compound, system, functional, result
P21/c monoclinic phase of Hf0.5Zr0.5O2 with Ga dopants at 6.25% of cation sites and charge-neutralizing O vacancies at 1.56% of sites, "Hf15Zr15Ga2O63 SQS supercell, one configuration, matched to the polar phase's (001) plane at -1% biaxial strain, own lowest-energy orientation", r²SCAN+rVV10, Ga effective coordination number 5.3; mean bond length around Ga 1.992 angstrom; Hf effective coordination number 6.6; mean bond length around Hf 2.116 angstrom; Zr effective coordination number 6.5; mean bond length around Zr 2.123 angstrom
zinc blende GaN with Li on 12.5% of the cation sites and Nb on 12.5% of the cation sites, "stress-free, one quasi-random Ga36Li6Nb6N48 cell", r²SCAN+rVV10, Ga effective coordination number 3.9; mean bond length around Ga 1.942 angstrom; Nb effective coordination number 3.9; mean bond length around Nb 1.940 angstrom; Li effective coordination number 3.7; mean bond length around Li 2.035 angstrom
w-GaN with 18.8% Ge and 6.25% compensating vacancies on the cation sublattice, "fully relaxed Ga36Ge9N48 supercell, one special quasi-random structure", r²SCAN+rVV10, Ga effective coordination number 3.9; mean bond length around Ga 1.938 angstrom; Ge effective coordination number 3.9; mean bond length around Ge 1.860 angstrom; N effective coordination number 3.7; mean bond length around N 1.920 angstrom
"h-BN-like GaN with 8.33% Y substitution on the cation sublattice, layers constrained to be planar", "in-plane lattice fixed to that of wurtzite (0001) at -1% biaxial strain, one Ga44Y4N48 special quasirandom structure", r²SCAN+rVV10, Ga effective coordination number 3.1; mean bond length around Ga 1.844 angstrom; Y effective coordination number 4.2; mean bond length around Y 2.182 angstrom; N effective coordination number 2.9; mean bond length around N 1.847 angstrom
wurtzite GaN with Ca on 8.33% of the cation sites and Ti on 8.33% of the cation sites, "(0001) film at +2% biaxial strain, one quasi-random Ga40Ca4Ti4N48 cell", r²SCAN+rVV10, Ga effective coordination number 3.9; mean bond length around Ga 1.966 angstrom; Ca effective coordination number 4.0; mean bond length around Ca 2.279 angstrom; Ti effective coordination number 3.9; mean bond length around Ti 1.955 angstrom
rock salt Ga0.75Sc0.25N with O on 12.5% of the anion sites and compensating vacancies on 4.17% of the cation sites, "stress-free, one quasi-random Ga34Sc12N42O6 cell", r²SCAN+rVV10, Ga effective coordination number 5.8; mean bond length around Ga 2.108 angstrom; Sc effective coordination number 5.9; mean bond length around Sc 2.179 angstrom; N effective coordination number 5.7; mean bond length around N 2.125 angstrom
antipolar orthorhombic ZrO2 (Pbca) with 6.25% of the cations replaced by Ga and 3.12% of the anions by F, "fully relaxed Zr30Ga2O62F2 supercell, one special quasi-random structure", r²SCAN+rVV10, Ga effective coordination number 5.5; mean bond length around Ga 2.020 angstrom; Zr effective coordination number 6.8; mean bond length around Zr 2.147 angstrom; O effective coordination number 3.4; mean bond length around O 2.136 angstrom
Sc-substituted wurtzite GaN (16.7% cation-site substitution), "(0001) film, -1% biaxial strain, one Ga40Sc8N48 SQS", r²SCAN+rVV10, Ga effective coordination number 4.0; mean bond length around Ga 1.943 angstrom; Sc effective coordination number 4.0; mean bond length around Sc 2.060 angstrom; N effective coordination number 3.9; mean bond length around N 1.957 angstrom